| crystal | symmetry | system | theory | remark | result | experimental value |
|---|---|---|---|---|---|---|
| Zn2CdSe3 | P3m1, #156 | - | r2SCAN+D3(BJ) | - | volume 24.1 Å³/atom | - |
| SnO2 (tin dioxide) | Fddd, #70 | - | r²SCAN | - | mean electron mass 0.38 m_e | SnO2 (P42/mnm): electron mass = 0.3 m_e (density-of-states) |
| sodalite-type magnesium oxide | - | - | SevenNet-0 (machine-learned potential) | - | energy relative to the rocksalt structure 135.5 meV/atom | - |
| Zn2TlNaF6 | Pmm2, #25 | at 5 GPa | PET-OMat-S (machine-learned potential) | - | volume 13.3 Å³/atom | - |
| MnHfSr2O6 | P4/mmm, #123 | - | GGA-PBE | not the ground state | energy of formation -2.80 eV/atom | - |
| In6P5As | P3m1, #156 | - | GGA-PBEsol | - | lowest optical phonon at the zone centre (negative if imaginary) 31.34 cm⁻¹ | - |
| ordered Cd0.75Zn0.25O | P-43m, #215 | - | GGA-PBE | - | volume 15.8 Å³/atom | - |
| Na3AsSe3 | P213, #198 | (001) in-plane biaxial strain of +1.2% | HSE03 | - | calculated band gap 2.68 eV | - |